The Pt_Hf defect in hafnium carbide (space group Fm-3m) (rich limits set by the pure elements or spontaneous vacancies, ignoring other compounds) was studied in RPBE on r²SCAN geometries (remark: not checked against measurements), where its solution energy (Hf-rich, Pt from bulk Pt) equals 4.11 eV and its solution energy (C-rich, Pt from bulk Pt) equals 2.99 eV.
Within PBEsol on r²SCAN geometries, a single interstitial Ga atom in a-La2O3 (charge +3, Fermi level at mid-gap, mean over cells' lowest sites) (remark: not checked against measurements; a learned potential made the glass; the glass settled further in some cells; this method may prefer other sites) is found to have a solution energy (against bulk Ga) of -1.67 eV and a solution energy (against a free Ga atom) of -4.73 eV.
Within r2SCAN, a single interstitial Sb atom in a-Si3N4 (charge 0, mean over cells' lowest sites) (remark: not checked against measurements; a learned potential made the glass; charge or spin leaves the guest in some cells; the guest binds to a flaw of the glass in some cells) is found to have a solution energy (against a free Sb atom) of 0.66 eV.
The Pd_Al defect in Ni2Al3 (space group P-3m1) (the lowest of the inequivalent sites) was studied in PBEsol on r²SCAN geometries (remark: not checked against measurements), where its solution energy (against bulk Pd and bulk Al) equals 0.82 eV.
Y on Ti's site in RuTi (space group Pm-3m) was studied in r2SCAN (remark: not checked against measurements), where its solution energy (against bulk Y and bulk Ti) equals 1.95 eV.
Ga on Ru's site in Ru2Al3 (space group I4/mmm) was studied in RPBE on r²SCAN geometries (remark: not checked against measurements), where its solution energy (against bulk Ga and bulk Ru) equals 1.77 eV.
Within RPBE on r²SCAN geometries, the Ru_Ti defect in titanium monosilicide (space group Pnma) (remark: not checked against measurements) is found to have a solution energy (against bulk Ru and bulk Ti) of 1.41 eV.
The He_i defect in titanium trialuminide (space group I4/mmm) (most stable site, He next to 1 Ti and 4 Al, He taken from He gas) was studied in RPBE on rescaled r²SCAN geometries (remark: not checked against measurements), where its solution energy (without zero-point energy) equals 3.48 eV and its solution energy (with zero-point energy from r2SCAN) equals 3.59 eV.
a single interstitial Ru atom in a-ZrSiO4 (charge -1, Fermi level at mid-gap, mean over cells' lowest sites) was studied in r²SCAN+rVV10 on r²SCAN geometries (remark: not checked against measurements; a learned potential made the glass), where its solution energy (against bulk Ru) equals 4.58 eV and its solution energy (against a free Ru atom) equals -2.09 eV.
Within RPBE on r²SCAN geometries, a single interstitial Ga atom in a-TiSi (relaxed from the largest voids, mean over sites) (remark: not checked against measurements; a learned potential made the glass) is found to have a solution energy (against bulk Ga) of 0.64 eV.
Within PBEsol on r²SCAN geometries, a single interstitial V atom in a-Mo2C (relaxed from the largest voids, mean over sites) (remark: not checked against measurements; a learned potential made the glass) is found to have a solution energy (against bulk V) of -0.03 eV.
One N2 molecule in amorphous-phase MgSiO3 (at one cell's lowest site, centred 2.58 Å from the nearest atom of the undisturbed glass, closest contact N to Mg 2.44 Å) was studied in r²SCAN+rVV10 (remark: not checked against measurements; a learned potential made the glass), where its solution energy (from the free gas, negative if bound) equals -0.28 eV and its zero-point correction to the solution energy equals 0.05 eV.
Be on Ti's site in Ti3SiC2 (space group P63/mmc) (the lowest of the inequivalent sites) was studied in PBEsol on r²SCAN geometries (remark: not checked against measurements), where its solution energy (against bulk Be and bulk Ti) equals 3.04 eV.
S bound to the O vacancy in ruthenium dioxide (space group P42/mnm) (S next to 3 Ru and 1 O, including the vacancy's formation, S taken from H2S with release of H2, removed O referred to the pure element) was studied in r2SCAN (remark: not checked against measurements; run without spin, though r2SCAN would give the crystal moments), where its solution energy (without zero-point energy) equals 3.16 eV and its solution energy (with zero-point energy) equals 3.10 eV.
Within r²SCAN+rVV10 on r²SCAN geometries, a single interstitial Ge atom in a-Ta3N5 (charge +4, Fermi level at mid-gap, mean over cells' lowest sites) (remark: not checked against measurements; a learned potential made the glass) is found to have a solution energy (against bulk Ge) of -1.64 eV and a solution energy (against a free Ge atom) of -5.70 eV.
Within DD-PBE0 on r²SCAN geometries, an excess W atom dissolved in fluorosilicate glass (SiOF) at 7% F (charge +1, Fermi level at mid-gap, mean over cells' lowest sites) (remark: not checked against measurements; the glass is a bond-switching model) is found to have a solution energy (against a free W atom) of -1.78 eV.
The Ir_Al defect in TiAlN2 (space group I41/amd) (an ordered alloy) was studied in PBEsol on r²SCAN geometries (remark: not checked against measurements), where its solution energy (against bulk Ir and bulk Al) equals 4.83 eV.
Within r²SCAN+rVV10 on r²SCAN geometries, an interstitial Ta impurity in carbon-doped silicon oxide (SiCOH) with 2 CH3 per 3 Si (charge +2, Fermi level at mid-gap, mean over cells' lowest sites) (remark: not checked against measurements; the glass is a bond-switching model) is found to have a solution energy (against bulk Ta) of 5.22 eV and a solution energy (against a free Ta atom) of -3.08 eV.
amorphous silicon oxycarbide with 9% C and without H, containing one interstitial Rh atom (charge -1, Fermi level at mid-gap, mean over cells' lowest sites) was studied in r²SCAN+rVV10 on r²SCAN geometries (remark: not checked against measurements; the glass is a bond-switching model), where its solution energy (against bulk Rh) equals 3.09 eV and its solution energy (against a free Rh atom) equals -2.70 eV.
a single interstitial Ru atom in a-Y2Si2O7 (charge +3, Fermi level at mid-gap, mean over cells' lowest sites) was studied in PBEsol on r²SCAN geometries (remark: not checked against measurements; a learned potential made the glass), where its solution energy (against a free Ru atom) equals -3.45 eV.
Sc on W's site in WC (space group P-6m2) was studied in optB86b-vdW on r²SCAN geometries (remark: not checked against measurements; may not be converged with the cell's size), where its solution energy (against bulk Sc and bulk W) equals 1.58 eV.
an extra Ta atom in organosilicate glass (SiCOH) with CH2 as a quarter of its bridges (charge +2, Fermi level at mid-gap, mean over cells' lowest sites) was studied in r2SCAN (remark: not checked against measurements; the glass is a bond-switching model), where its solution energy (against bulk Ta) equals 5.87 eV and its solution energy (against a free Ta atom) equals -2.04 eV.
Within PBEsol on r²SCAN geometries, the Ga_B defect in titanium diboride (space group P6/mmm) (rich limits set by the pure elements or spontaneous vacancies, ignoring other compounds) (remark: not checked against measurements; may not be converged with the cell's size) is found to have a solution energy (Ti-rich, Ga from bulk Ga) of 2.42 eV and a solution energy (B-rich, Ga from bulk Ga) of 4.11 eV.
Interstitial Zn in TiSi2 (space group Cmcm) was studied in PBEsol on r²SCAN geometries (remark: not checked against measurements), where its solution energy (against bulk Zn) equals 3.64 eV.
Within DD-PBE0 on r²SCAN geometries, an extra Ir atom in organosilicate glass (SiCOH) with one methyl group to three Si (charge +1, Fermi level at mid-gap, mean over cells' lowest sites) (remark: not checked against measurements; the glass is a bond-switching model) is found to have a solution energy (against a free Ir atom) of -1.75 eV.
Within optB86b-vdW on r²SCAN geometries, V on Hf's site in HfB2 (space group P6/mmm) (remark: not checked against measurements; may not be converged with the cell's size) is found to have a solution energy (against bulk V and bulk Hf) of 1.68 eV.
The Fe_Nb defect in niobium disilicide (space group P6222) (rich limits set by the pure elements or spontaneous vacancies, ignoring other compounds) was studied in PBEsol on r²SCAN geometries (remark: not checked against measurements), where its solution energy (Nb-rich, Fe from bulk Fe) equals 1.78 eV and its solution energy (Si-rich, Fe from bulk Fe) equals -0.20 eV.
Within r2SCAN, B bound to the Si vacancy in dinickel silicide (space group Pnma) (B next to 9 Ni, including the vacancy's formation, B taken from B2H6 with release of H2, removed Si referred to the pure element) (remark: not checked against measurements) is found to have a solution energy (without zero-point energy) of 1.39 eV and a solution energy (with zero-point energy) of 1.02 eV.
The Al_N defect in tantalum nitride (space group P-62m) (rich limits set by the pure elements or spontaneous vacancies, ignoring other compounds) was studied in RPBE on r²SCAN geometries (remark: not checked against measurements; may not be converged with the cell's size), where its solution energy (Ta-rich, Al from bulk Al) equals 6.02 eV and its solution energy (N-rich, Al from bulk Al) equals 7.99 eV.
The Ga_N defect in Ti2CN (space group I41/amd) (an ordered alloy) was studied in PBEsol on r²SCAN geometries (remark: not checked against measurements), where its solution energy (against bulk Ga and N2) equals 6.55 eV.
The Ga_Ru defect in ruthenium monosilicide (space group Pm-3m) (rich limits set by the pure elements or spontaneous vacancies, ignoring other compounds) was studied in RPBE on r²SCAN geometries (remark: not checked against measurements; may not be converged with the cell's size), where its solution energy (Ru-rich, Ga from bulk Ga) equals 3.08 eV and its solution energy (Si-rich, Ga from bulk Ga) equals 2.61 eV.
Within PBE0-D3(BJ) on r²SCAN+rVV10 geometries, one H2O molecule in amorphous-phase Hf2Si2O5N2 (at one cell's lowest site, centred 2.21 Å from the nearest atom of the undisturbed glass, closest contact H to O 1.48 Å) (remark: not checked against measurements; a learned potential made the glass; for the intact gas, which may also react with the glass) is found to have a solution energy (from the free gas, negative if bound) of -1.25 eV.